With r2SCAN+rVV10, we obtain for tetragonal (P42/nmc) Hf0.25Zr0.75O2 with Ba on 3.12% of the cation sites and compensating vacancies on 1.56% of the O sites (stress-free, one quasi-random Zr24Hf7BaO63 cell) (remark: this method missed its lab check) an energy relative to the polar Pca21 phase of 30.6 meV per formula unit.